Simulation summary

a neutral Pd atom interacting with a neutral Lu atom in vacuum (pair energy minus the sum of the isolated-atom energies, lowest state found) was studied in scalar-relativistic r2SCAN (remark: not checked against measurements), where its V(r = 1.4 Å) equals 29.13 eV, its V(r = 1.5 Å) equals 16.41 eV, its V(r = 1.6 Å) equals 8.379 eV, its V(r = 1.8 Å) equals 0.235 eV, its V(r = 2 Å) equals -2.768 eV and its V(r = 2.2 Å) equals -3.660 eV. Within scalar-relativistic PBE0, a neutral Ge atom interacting with a neutral Zr atom in vacuum (pair energy minus the sum of the isolated-atom energies, lowest state found) (remark: not checked against measurements) is found to have a V(r = 0.3 Å) of 8167.8 eV, a V(r = 0.35 Å) of 5513.6 eV, a V(r = 0.4 Å) of 3817.0 eV, a V(r = 0.45 Å) of 2726.8 eV, a V(r = 0.5 Å) of 2015.9 eV and a V(r = 0.6 Å) of 1091.6 eV. Within scalar-relativistic LDA, an isolated pair of neutral P and Pd atoms (lowest electronic state found, relative to the separate atoms) (remark: not checked against measurements) is found to have a V(r = 0.25 Å) of 7468.8 eV, a V(r = 0.3 Å) of 4936.2 eV, a V(r = 0.35 Å) of 3434.7 eV, a V(r = 0.4 Å) of 2415.6 eV, a V(r = 0.45 Å) of 1725.5 eV and a V(r = 0.5 Å) of 1264.0 eV. a neutral N atom interacting with a neutral K atom in vacuum (pair energy minus the sum of the isolated-atom energies, lowest state found) was studied in scalar-relativistic LDA (remark: not checked against measurements), where its V(r = 0.1 Å) equals 9881.7 eV, its V(r = 0.125 Å) equals 6943.9 eV, its V(r = 0.15 Å) equals 5132.5 eV, its V(r = 0.2 Å) equals 3053.8 eV, its V(r = 0.25 Å) equals 1932.6 eV and its V(r = 0.3 Å) equals 1281.0 eV. Within scalar-relativistic LDA, a neutral Sc atom interacting with a neutral Kr atom in vacuum (pair energy minus the sum of the isolated-atom energies, lowest state found) (remark: not checked against measurements) is found to have a V(r = 2 Å) of 2.666 eV, a V(r = 2.2 Å) of 1.079 eV, a V(r = 2.4 Å) of 0.406 eV, a V(r = 2.6 Å) of 0.139 eV, a V(r = 2.8 Å) of 0.034 eV and a V(r = 3 Å) of -0.013 eV. Within scalar-relativistic LDA, a neutral I atom interacting with a neutral Pt atom in vacuum (pair energy minus the sum of the isolated-atom energies, lowest state found) (remark: not checked against measurements; lacks spin-orbit coupling, which matters here) is found to have a V(r = 1.2 Å) of 132.7 eV, a V(r = 1.3 Å) of 83.62 eV, a V(r = 1.4 Å) of 51.81 eV, a V(r = 1.5 Å) of 31.32 eV, a V(r = 1.6 Å) of 18.03 eV and a V(r = 1.8 Å) of 3.867 eV. Within scalar-relativistic ωB97M-V, a neutral Al atom interacting with a neutral Ca atom in vacuum (pair energy minus the sum of the isolated-atom energies, lowest state found) (remark: not checked against measurements) is found to have a V(r = 1 Å) of 80.11 eV, a V(r = 1.1 Å) of 54.27 eV, a V(r = 1.2 Å) of 36.57 eV, a V(r = 1.3 Å) of 25.06 eV, a V(r = 1.4 Å) of 17.60 eV and a V(r = 1.5 Å) of 12.70 eV. Within scalar-relativistic MP2, a neutral Be atom interacting with a neutral P atom in vacuum (pair energy minus the sum of the isolated-atom energies, lowest state found) (remark: not checked against measurements) is found to have a V(r = 0.7 Å) of 71.31 eV, a V(r = 0.8 Å) of 47.30 eV, a V(r = 0.9 Å) of 32.61 eV, a V(r = 1 Å) of 22.62 eV, a V(r = 1.1 Å) of 15.27 eV and a V(r = 1.2 Å) of 9.860 eV. Within scalar-relativistic MP2, a neutral Na atom interacting with a neutral Tc atom in vacuum (pair energy minus the sum of the isolated-atom energies, lowest state found) (remark: not checked against measurements; less sure, as one determinant describes the pair poorly) is found to have a V(r = 0.8 Å) of 192.4 eV, a V(r = 2 Å) of 1.747 eV, a V(r = 2.2 Å) of 0.626 eV and a V(r = 2.4 Å) of 0.040 eV. a neutral Sr atom interacting with a neutral Sb atom in vacuum (pair energy minus the sum of the isolated-atom energies, lowest state found) was studied in scalar-relativistic PBE0 (remark: not checked against measurements), where its V(r = 1.3 Å) equals 77.69 eV, its V(r = 1.4 Å) equals 53.73 eV, its V(r = 1.5 Å) equals 37.18 eV, its V(r = 1.6 Å) equals 25.76 eV, its V(r = 1.8 Å) equals 12.38 eV and its V(r = 2 Å) equals 5.648 eV. Within scalar-relativistic LDA, a neutral Cr atom interacting with a neutral Ni atom in vacuum (pair energy minus the sum of the isolated-atom energies, lowest state found) (remark: not checked against measurements) is found to have a V(r = 1.2 Å) of 19.27 eV, a V(r = 1.3 Å) of 9.915 eV, a V(r = 1.4 Å) of 4.404 eV, a V(r = 1.5 Å) of 1.175 eV, a V(r = 1.6 Å) of -0.702 eV and a V(r = 1.8 Å) of -2.332 eV. Within scalar-relativistic Hartree-Fock, a neutral Mg atom interacting with a neutral Bi atom in vacuum (pair energy minus the sum of the isolated-atom energies, lowest state found) (remark: not checked against measurements) is found to have a V(r = 0.6 Å) of 855.6 eV, a V(r = 0.7 Å) of 519.5 eV, a V(r = 0.8 Å) of 330.2 eV and a V(r = 0.9 Å) of 210.6 eV. Within scalar-relativistic LDA, a single gas-phase pair of neutral K atoms (pair energy minus the sum of the isolated-atom energies, lowest state found) (remark: not checked against measurements) is found to have a V(r = 0.2 Å) of 7108.5 eV, a V(r = 0.25 Å) of 4568.1 eV, a V(r = 0.3 Å) of 3073.3 eV, a V(r = 0.35 Å) of 2109.0 eV, a V(r = 0.4 Å) of 1500.6 eV and a V(r = 0.45 Å) of 1104.7 eV. an isolated pair of neutral Li and O atoms (lowest electronic state found, relative to the separate atoms) was studied in scalar-relativistic r2SCAN (remark: not checked against measurements), where its V(r = 1.2 Å) equals -1.293 eV and its V(r = 1.3 Å) equals -2.442 eV. Within scalar-relativistic LDA, an isolated pair of neutral Cu atoms (lowest electronic state found, relative to the separate atoms) (remark: not checked against measurements) is found to have a V(r = 0.6 Å) of 684.8 eV, a V(r = 0.7 Å) of 405.4 eV, a V(r = 0.8 Å) of 242.3 eV, a V(r = 0.9 Å) of 143.9 eV, a V(r = 1 Å) of 86.73 eV and a V(r = 1.1 Å) of 52.16 eV. a neutral Ag atom interacting with a neutral Ta atom in vacuum (pair energy minus the sum of the isolated-atom energies, lowest state found) was studied in scalar-relativistic CCSD(T) (remark: not checked against measurements), where its V(r = 0.4 Å) equals 7711.7 eV, its V(r = 0.45 Å) equals 5325.8 eV, its V(r = 0.5 Å) equals 3753.5 eV, its V(r = 0.6 Å) equals 2015.1 eV, its V(r = 0.7 Å) equals 1149.8 eV and its V(r = 0.8 Å) equals 669.4 eV. a neutral Re atom interacting with a neutral Hg atom in vacuum (pair energy minus the sum of the isolated-atom energies, lowest state found) was studied in scalar-relativistic LDA (remark: not checked against measurements; lacks spin-orbit coupling, which matters here), where its V(r = 2 Å) equals 4.272 eV, its V(r = 2.2 Å) equals 1.304 eV, its V(r = 2.4 Å) equals 0.093 eV, its V(r = 2.6 Å) equals -0.342 eV and its V(r = 2.8 Å) equals -0.452 eV. a single gas-phase pair of neutral Te atoms (pair energy minus the sum of the isolated-atom energies, lowest state found) was studied in scalar-relativistic MP2 (remark: not checked against measurements), where its V(r = 1.5 Å) equals 41.35 eV, its V(r = 1.6 Å) equals 27.27 eV, its V(r = 1.8 Å) equals 10.37 eV, its V(r = 2 Å) equals 2.192 eV, its V(r = 2.2 Å) equals -1.440 eV and its V(r = 2.4 Å) equals -2.747 eV. an isolated pair of neutral Mo and Lu atoms (lowest electronic state found, relative to the separate atoms) was studied in scalar-relativistic ωB97M-V (remark: not checked against measurements), where its V(r = 0.35 Å) equals 10001.1 eV, its V(r = 0.4 Å) equals 6847.2 eV, its V(r = 0.45 Å) equals 4803.3 eV, its V(r = 0.5 Å) equals 3382.6 eV, its V(r = 0.6 Å) equals 1761.9 eV and its V(r = 0.7 Å) equals 994.8 eV. Within scalar-relativistic CCSD(T), a neutral Be atom interacting with a neutral B atom in vacuum (pair energy minus the sum of the isolated-atom energies, lowest state found) (remark: not checked against measurements) is found to have a V(r = 0.05 Å) of 4341.8 eV, a V(r = 0.07 Å) of 2809.5 eV, a V(r = 0.1 Å) of 1723.3 eV, a V(r = 0.125 Å) of 1247.9 eV, a V(r = 0.15 Å) of 945.7 eV and a V(r = 0.2 Å) of 586.8 eV. Within scalar-relativistic PBE0, a neutral Y atom interacting with a neutral Rh atom in vacuum (pair energy minus the sum of the isolated-atom energies, lowest state found) (remark: not checked against measurements) is found to have a V(r = 1.3 Å) of 37.70 eV, a V(r = 1.4 Å) of 20.67 eV, a V(r = 1.5 Å) of 10.05 eV, a V(r = 1.6 Å) of 3.518 eV, a V(r = 1.8 Å) of -2.655 eV and a V(r = 2 Å) of -4.427 eV. Within scalar-relativistic PBE0, an isolated pair of neutral Ar and Fe atoms (lowest electronic state found, relative to the separate atoms) (remark: not checked against measurements) is found to have a V(r = 3 Å) of 0.161 eV. a neutral Na atom interacting with a neutral V atom in vacuum (pair energy minus the sum of the isolated-atom energies, lowest state found) was studied in scalar-relativistic CCSD(T) (remark: not checked against measurements), where its V(r = 0.15 Å) equals 8956.1 eV, its V(r = 0.2 Å) equals 5117.3 eV, its V(r = 0.25 Å) equals 3200.0 eV, its V(r = 0.3 Å) equals 2158.9 eV, its V(r = 0.35 Å) equals 1533.9 eV and its V(r = 0.4 Å) equals 1080.3 eV. a neutral Nb atom interacting with a neutral Hg atom in vacuum (pair energy minus the sum of the isolated-atom energies, lowest state found) was studied in scalar-relativistic PBE0 (remark: not checked against measurements), where its V(r = 0.8 Å) equals 715.6 eV, its V(r = 0.9 Å) equals 434.0 eV, its V(r = 1 Å) equals 270.0 eV, its V(r = 1.1 Å) equals 172.2 eV, its V(r = 1.2 Å) equals 112.1 eV and its V(r = 1.3 Å) equals 74.20 eV. Within scalar-relativistic r2SCAN, an isolated pair of neutral Be and Pt atoms (lowest electronic state found, relative to the separate atoms) (remark: not checked against measurements) is found to have a V(r = 0.15 Å) of 9053.3 eV, a V(r = 0.2 Å) of 4996.4 eV, a V(r = 0.25 Å) of 3059.7 eV, a V(r = 0.3 Å) of 2009.6 eV, a V(r = 0.35 Å) of 1370.1 eV and a V(r = 0.4 Å) of 956.5 eV. Within scalar-relativistic r2SCAN, a neutral Sr atom interacting with a neutral Nb atom in vacuum (pair energy minus the sum of the isolated-atom energies, lowest state found) (remark: not checked against measurements) is found to have a V(r = 1.3 Å) of 56.67 eV, a V(r = 1.4 Å) of 37.53 eV, a V(r = 1.5 Å) of 24.66 eV, a V(r = 1.6 Å) of 16.03 eV, a V(r = 1.8 Å) of 6.582 eV and a V(r = 2 Å) of 2.395 eV. Within scalar-relativistic Hartree-Fock, a neutral Mg atom interacting with a neutral Mn atom in vacuum (pair energy minus the sum of the isolated-atom energies, lowest state found) (remark: not checked against measurements) is found to have a V(r = 1.6 Å) of 9.498 eV, a V(r = 1.8 Å) of 5.916 eV, a V(r = 2 Å) of 3.620 eV, a V(r = 2.2 Å) of 2.240 eV, a V(r = 2.4 Å) of 1.458 eV and a V(r = 2.6 Å) of 0.855 eV. a neutral Ne atom interacting with a neutral Sn atom in vacuum (pair energy minus the sum of the isolated-atom energies, lowest state found) was studied in scalar-relativistic MP2 (remark: not checked against measurements), where its V(r = 1.8 Å) equals 2.741 eV, its V(r = 2 Å) equals 1.284 eV, its V(r = 2.2 Å) equals 0.602 eV, its V(r = 2.4 Å) equals 0.272 eV, its V(r = 2.6 Å) equals 0.113 eV and its V(r = 2.8 Å) equals 0.038 eV. a neutral Be atom interacting with a neutral Hf atom in vacuum (pair energy minus the sum of the isolated-atom energies, lowest state found) was studied in scalar-relativistic ωB97M-V (remark: not checked against measurements), where its V(r = 0.45 Å) equals 634.3 eV, its V(r = 0.5 Å) equals 462.4 eV and its V(r = 0.6 Å) equals 261.2 eV. a neutral O atom interacting with a neutral Mo atom in vacuum (pair energy minus the sum of the isolated-atom energies, lowest state found) was studied in scalar-relativistic LDA (remark: not checked against measurements), where its V(r = 0.15 Å) equals 10998.5 eV, its V(r = 0.2 Å) equals 6458.1 eV, its V(r = 0.25 Å) equals 4058.4 eV, its V(r = 0.3 Å) equals 2650.5 eV, its V(r = 0.35 Å) equals 1796.9 eV and its V(r = 0.4 Å) equals 1263.1 eV. a neutral Pd atom interacting with a neutral Au atom in vacuum (pair energy minus the sum of the isolated-atom energies, lowest state found) was studied in scalar-relativistic Hartree-Fock (remark: not checked against measurements), where its V(r = 1.5 Å) equals 33.84 eV, its V(r = 1.6 Å) equals 22.15 eV, its V(r = 1.8 Å) equals 8.819 eV, its V(r = 2 Å) equals 2.927 eV, its V(r = 2.2 Å) equals 0.403 eV and its V(r = 2.4 Å) equals -0.571 eV. a neutral Cl atom interacting with a neutral Ca atom in vacuum (pair energy minus the sum of the isolated-atom energies, lowest state found) was studied in scalar-relativistic CCSD(T) (remark: not checked against measurements; less sure, as one determinant describes the pair poorly), where its V(r = 0.5 Å) equals 793.9 eV.